Simulation summary

Q: What does DFT-HSE06 give for the (110) surface of Sc4ZrRh5 (P4/mmm) (9.0 Å film) (remark: doubtful: it includes the strain energy of another functional's geometry)?
A: The surface formation energy is 1.70 J m-2.

Q: What does DFT-r2SCAN give for a (100)-oriented Sc$_{3}$Se$_{2}$S surface (Immm, No. 71) (3.7 Å thick)?
A: The nearest-neighbor distance averaged over all atoms is 2.509 Å, the z$_{max}$ − z$_{min}$ of the slab's atomic positions is 3.034 Å and the min. internuclear distance is 2.418 Å.

Task: estimate the r²SCAN+D3(BJ)-ATM result for the Ta$_\text{Mo}$ defect in MgScMoO$_{4}$ (Imma, No. 74) (Ta doping level: 12.5%) (remark: doubtful: the cells may differ in a second way, such as a distortion that only some of them made, so their differences needn't come from the stated change).
Answer: electronic density of states near the Fermi level (within about 0.4 eV) 0.339 states/eV per atom

Q: What does DFT-PBEsol give for a (10$\bar{1}$0)-oriented Y$_{6}$AlSb$_{2}$ surface (P$\bar{6}$2m, No. 189) (21.2 Å thick)?
A: The electronic density of states near the Fermi level (within about 0.2 eV) is 1.489 states/eV per atom.

Q: What does r²SCAN+SOC give for the P$_\text{S}$ defect (site 1 of 3) in a sheet of TaWS$_{3}$Se (on 1 of 18 sublattice sites)?
A: The electronic density of states near the Fermi level (within about 0.4 eV) is 0.389 states/eV per atom.

Task: estimate the PBEsol+DMFT result for the Fe$_\text{V}$ defect in Hf$_{2}$TiV$_{2}$S$_{10}$ (P$\bar{3}$m1, No. 164) (on 1 of 6 sublattice sites).
Answer: largest local d moment surviving at long times in the paramagnet 1.890 Bohr magnetons and max. instantaneous d moment 2.333 Bohr magnetons

Task: estimate the HSEsol result for a (101)-oriented MgHf$_{2}$Ir$_{3}$ surface (P4/mmm, No. 123) (9.0 Å thick).
Answer: E$_{vac}$ − E$_{F}$ 3.64 eV

Q: What does DFT-PBEsol give for Ba$_{2}$SrMnS$_{6}$ (Fm$\bar{3}$m, No. 225)?
A: The calculated electronic band gap is 0.00 eV.

Task: estimate the rVV10 result for ZrTiN2 (I41/amd).
Answer: electronic density of states near the Fermi level (within about 0.4 eV) 0.443 states/eV per atom

Task: estimate the DFT-HSE06 result for the (10-10) surface of Co2Ga2Ge (P-3m1) (13.7 Å film).
Answer: E$_{vac}$ − E$_{F}$ 4.58 eV

Task: estimate the DFT-PBEsol result for TiNb$_{3}$C$_{2}$N$_{2}$ (I4/mmm, No. 139).
Answer: electronic density of states near the Fermi level (within about 0.4 eV) 0.408 states/eV per atom

Q: What does DFT (LDA) give for V$_{5}$Co (Cmmm, No. 65) (remark: doubtful: it includes the strain energy of another functional's geometry)?
A: The ΔE$_{f}$ is -0.11 eV/atom.

Q: What does HSE12 give for the Cr$_\text{Mn}$ defect in MnCo$_{2}$ (Fd$\bar{3}$m, No. 227) (on 1 of 8 sublattice sites)?
A: The electronic density of states near the Fermi level (within about 0.4 eV) is 0.308 states/eV per atom, the DOS spin polarization near E$_{F}$ is -25.38 %, the net spin magnetisation per cell is 65.8 Bohr magnetons and the largest single-site spin moment (m$_{max}$) is 4.251 Bohr magnetons.

Q: What does DFT-r2SCAN give for Mg$_{5}$Pt$_{3}$ (I4/mcm, No. 140)?
A: The unit cell dimension a is 10.24 Å, the unit cell dimension c is 5.307 Å, the calculated density is 8.436 g/cm^3, the nearest-neighbor distance averaged over all atoms is 2.693 Å and the min. internuclear distance is 2.653 Å.

Q: What does DFT-r2SCAN give for the (010) surface of Ti5V3C2N2 (Cm) (6.8 Å film)?
A: The E$_{vac}$ − E$_{F}$ is 3.88 eV.

Q: What does mBEEF give for a (010)-oriented Ag$_{2}$Al surface (Cm, No. 8) (8.7 Å thick) (remark: doubtful: it includes the strain energy of another functional's geometry)?
A: The surface formation energy is 0.94 J m-2.

Task: estimate the DFT (LDA) result for a (100)-oriented IrPdZnSn surface (I$\bar{4}$m2, No. 119) (6.2 Å thick) (remark: doubtful: it includes the strain energy of another functional's geometry).
Answer: surface formation energy 1.83 J m-2

Task: estimate the PBEsol+D3 result for Ba2SrSi3O9 (R-3m).
Answer: CBM effective mass 0.41 m0

Task: estimate the DFT-PBEsol result for a (110)-oriented NbMoCr$_{2}$C$_{2}$ surface (P4mm, No. 99) (4.3 Å thick).
Answer: electronic density of states near the Fermi level (within about 0.2 eV) 0.761 states/eV per atom

Q: What does optB88-vdW give for Au substituting for Co (next to 4 Co and 8 Pt) in FeCo2Pt3Ni2 (P4mm) (25% Au)?
A: The electronic density of states near the Fermi level (within about 0.4 eV) is 1.276 states/eV per atom, the DOS spin polarization near E$_{F}$ is -49.16 %, the net spin magnetisation per cell is 15.48 Bohr magnetons and the largest single-site spin moment (m$_{max}$) is 2.817 Bohr magnetons.

Task: estimate the DFT-HSE06 result for the (110) surface of TaW5 (C2/m) (6.0 Å film).
Answer: calculated electronic band gap 0.00 eV

Q: What does DFT-HSE06 give for the Zr$_\text{Mo}$ defect in beta-MoB$_{2}$ (R$\bar{3}$m, No. 166) (on 1 of 8 sublattice sites)?
A: The electronic density of states near the Fermi level (within about 0.4 eV) is 0.221 states/eV per atom.

Q: What does DFT-r2SCAN give for PdRh$_{4}$Pt$_{3}$Ag$_{4}$ (Cm, No. 8)?
A: The ΔE$_{f}$ is 0.09 eV/atom.

Q: What does DFT-PBEsol give for a (110)-oriented Ga$_{2}$GeTe surface (I$\bar{4}$2d, No. 122) (16.8 Å thick)?
A: The electron affinity (EA) is 4.06 eV.